DFT results

With DFT-r2SCAN, we obtain for Zr3CN2 (P-3m1) an elongation of the equilibrium shape of 1, a flatness of the equilibrium shape of 1.01, a share of the equilibrium shape on its main form of face of 98 %, a mean surface energy of the equilibrium shape of 1.647 J/m², a formation energy of a 5 nm particle of -1.473 eV per atom and a sphericity of the equilibrium shape of 0.81.

With DFT-r2SCAN, we obtain for the (110) facet of Y<sub>3</sub>PtAg<sub>2</sub> (P4/mmm) a surface energy of 1.07 J/m2.

With DFT-r2SCAN, we obtain for the (111) facet of Ta<sub>3</sub>Ga<sub>2</sub> (P4/mbm) a surface energy of 2.57 J/m2.

With DFT-r2SCAN, we obtain for the (100) surface of lautite (CuAsS) (Pnma) an adsorption energy of whole H2O in r2SCAN of -0.60 eV.

Calculations on La<sub>11</sub>In<sub>8</sub>Ga<sub>12</sub>VO<sub>48</sub> (C2) with r2SCANh yield a volume of 13.4 Å³/atom.

With DFT-r2SCAN, we obtain for HfSb<sub>2</sub> (hafnium diantimonide) (C2/m) a density of 9.33 g/cm³, an energy above competing phases of 46 meV/atom, a cohesive energy of 4.24 eV/atom and a states at Fermi level of 0.58 per eV per atom.

With DFT-r2SCAN, we obtain for the (11-20) facet of LiCa<sub>3</sub>RuO<sub>6</sub> (R-3c) an ionization energy of 3.77 eV.

Calculations on AgMg2GaS4 (Pmn21) with r2SCAN+rVV10 yield a density of 3.35 g/cm³, an energy above competing phases of 27 meV/atom and a cohesive energy of 3.90 eV/atom.

With DFT-r2SCAN, we obtain for the (100) facet of La<sub>3</sub>AsS<sub>3</sub> (P2<sub>1</sub>3) (remark: on (100), O next to La, H to As and La) a barrier to splitting adsorbed H2O in r2SCAN of 0.36 eV and a transition-state energy for splitting H2O in r2SCAN of -0.72 eV.

Calculations on La<sub>2</sub>TaNb(PO<sub>4</sub>)<sub>4</sub>(SO<sub>4</sub>)<sub>2</sub> (P1) with HSEsol yield an energy of formation of -2.55 eV/atom.

Calculations on the (010) facet of Ta<sub>2</sub>Pt<sub>3</sub>S<sub>8</sub> (Pbam) with r2SCAN+rVV10 yield a surface energy of 0.46 J/m2.

Calculations on the (011) facet of Lu<sub>15</sub>Bi<sub>16</sub>ReO<sub>48</sub> (P1) with DFT-r2SCAN (remark: perhaps lowered by a distortion) yield a surface energy of 0.71 J/m2.

With the study of a defect (r2SCAN+rVV10, against HSE06's band edges), we obtain for a Li interstitial in Al<sub>2</sub>BiP (I-42d) a defect's formation energy in mid-gap, under the growth that favours it of 0.44 eV and an interstitial's formation energy in mid-gap, from its element of -0.40 eV.

With r2SCAN+rVV10, we obtain for the (11-20) surface of Hf3O (R-3c) a surface energy of 2.36 J/m2.

Calculations on Cu<sub>8</sub>Hg<sub>3</sub>WSi<sub>4</sub>Te<sub>8</sub>Se<sub>8</sub> (C2) with r2SCAN+rVV10 yield an energy of formation of -0.12 eV/atom.

Calculations on Ta<sub>3</sub>SiTe<sub>6</sub> (Pnma) with DFT-r2SCAN yield an elongation of the equilibrium shape of 1.05 and a share of the equilibrium shape on its main form of face of 83 %.

Calculations on Ga<sub>2</sub>SnTe (I-42d) with DFT (LDA) yield a net moment of 0.00 μB/atom.

With an optimally tuned hybrid (PBE-based), we obtain for scheelite strontium tungstate (I4<sub>1</sub>/a) a tuned share of exact exchange at short range of 25.3 % and a spread of the Wannier function that it's tuned on of 1.09 Å².

Calculations on PbBe<sub>35</sub>(CN<sub>2</sub>)<sub>36</sub> (I-42m) with DFT-r2SCAN yield a volume of 9.7 Å³/atom.

Calculations on the (0001) facet of Sc<sub>3</sub>Mg<sub>2</sub>Tc (P-3m1) with r2SCAN+rVV10 yield a work function of 3.64 eV.

Calculations on the (201) surface of Y4Te3S2 (C2/m) with DFT-r2SCAN yield a surface energy of 0.41 J/m2.

Calculations on Mo<sub>2</sub>Co<sub>21</sub>B<sub>6</sub> (Fm-3m) with DFT-r2SCAN yield a net moment of 0.86 μB/atom.

Calculations on Pd3Se4 (Fd-3m) (compare: mixture) with DFT (LDA) yield a volume in LDA of 19.87 Å³ per atom and a formation energy in LDA of -0.319 eV per atom.

Calculations on Lu<sub>2</sub>W<sub>3</sub>O<sub>12</sub> (lutetium tungstate) (Pbcn) (compare: mixture) with DFT-PBEsol yield a volume in PBEsol of 20.27 Å³ per atom and a formation energy in PBEsol of -2.661 eV per atom.

With DFT-r2SCAN, we obtain for Pb<sub>16</sub>FeZr<sub>15</sub>O<sub>48</sub> (P1) (remark: the magnetic order is undecided) a net moment of 0.05 μB/atom.

With a hydrogen-like model (on r2SCAN's band mass), we obtain for a Cu interstitial in Be<sub>2</sub>SnSiP<sub>4</sub> (I-4) (remark: a hydrogen-like estimate) a defect's donor level, below the conduction-band bottom of 0.04 eV and a defect's deepest level, from the nearer band edge of 0.04 eV.

Calculations on HfTaRe (P4/nmm) with DFT-r2SCAN (remark: the magnetic order is undecided) yield a net moment of 0.00 μB/atom.

With G0W0 from r2SCAN, we obtain for ordered Mg<sub>0.8</sub>Hg<sub>0.2</sub>S (R3m) a computed band gap by G0W0 of 2.73 eV.

With r2SCAN0, we obtain for Sr8Zr7WO24 (P-1) a computed band gap of 2.65 eV.

With DFT-r2SCAN, we obtain for ABW-type RbAlSiO<sub>4</sub> an electronic permittivity by r2SCAN of 2.39.

Calculations on the (10-1) facet of Cs<sub>3</sub>AcF<sub>6</sub> (P2<sub>1</sub>/c) with DFT-r2SCAN (remark: perhaps lowered by a distortion) yield a surface energy of 0.23 J/m2.

Calculations on rocksalt indium phosphide with DFT-r2SCAN yield a net moment of 0.00 μB/atom.